{"compound": "Mn3TeO6", "space_group": "R-3", "system": "(10-11) surface", "method": "r²SCAN", "specific surface energy [J m-2]": 0.7}
{"compound": "Ba3SrRu2O9(011) surface", "space_group": "C2/c", "method": "r²SCAN", "specific surface energy [J m-2]": 1.0}
{"compound": "Gd2Rh2Pb(010) surface", "space_group": "Cmmm", "method": "RPA, on RPBE's structures", "hydrogen adsorption energy in the random phase approximation [eV]": -0.81}
{"compound": "ScTaN2", "space_group": "R-3m", "system": "non-spin-polarized", "method": "r²SCAN", "density [g/cc]": 9.74, "cohesive energy per atom [eV/atom]": 7.11, "electronic density of states at the Fermi level N(E_F) [per eV per atom]": 0.309}